Ga₆InSb₇ (P1), neutral Ga vacancy (V_Ga) (site 3 of 6), 28-atom cell, from the pure elements; r²SCAN (remark: doubtful); formation energy 2.41 eV
ordered PbHf₀.₅Ti₀.₅O₃ (Cm), neutral O vacancy (V_O) (site 1 of 4), 30-atom cell, from the pure elements; rSCAN (remark: doubtful: it includes the strain energy of another functional's geometry); formation energy 5.06 eV
ordered In₀.₈₇₅Ga₀.₁₂₅P₀.₂₅As₀.₇₅ (Pmm2), neutral As vacancy (V_As) (site 3 of 4), 32-atom cell, from the pure elements; r²SCAN; formation energy 2.83 eV
MnSe (R-3m), neutral Se vacancy (site 1 of 2), 24-atom cell, Se-rich; MACE-MPA-0 (machine-learned potential) (remark: not the ground state); formation energy 3.20 eV
In₂SSeTe, neutral In vacancy (V_In) (5-fold site) in a sheet, 35-atom cell, from the pure elements; PET-OMat-S (machine-learned potential) (remark: doubtful: the cells may differ in a second way, such as a distortion that only some of them made, so their differences needn't come from the stated change); formation energy 1.17 eV
ordered Mg₀.₁₂₅Zn₀.₈₇₅S₀.₈₇₅Te₀.₁₂₅ (P1), neutral S vacancy (V_S) (site 3 of 7), 32-atom cell, from the pure elements; LDA (remark: doubtful: it includes the strain energy of another functional's geometry); formation energy 4.25 eV
Ca2Pd3Zn (R-3m), neutral Ca vacancy, 24-atom cell, from the pure elements; PBEsol; formation energy 1.74 eV
CdHg₆Te₇ (Cm), neutral Te vacancy (V_Te) (site 7 of 7), 42-atom cell, from the pure elements; HSE06 (remark: doubtful: it includes the strain energy of another functional's geometry); formation energy 1.63 eV
Ta4Al3 (P6/mmm), neutral N interstitial, 28-atom cell, Al-rich; PET-OMAD-S (machine-learned potential); formation energy -1.00 eV
AgAu₃ (Cmmm), neutral Au vacancy (V_Au) (next to 4 Ag and 8 Au), 32-atom cell, Au-rich; r²SCAN; formation energy 0.67 eV
AuNi₂Zn (P4/mmm), neutral Au on the Zn site (Au_Zn), 32-atom cell, from the pure elements; PBEsol; formation energy 1.07 eV
ordered Sn₀.₂₅Ge₀.₃₁₂₅Si₀.₄₃₇₅ (P3m1), neutral Ge vacancy (V_Ge) (site 5 of 5), 48-atom cell, from the pure elements; r2SCAN+rVV10 (remark: doubtful); formation energy 1.17 eV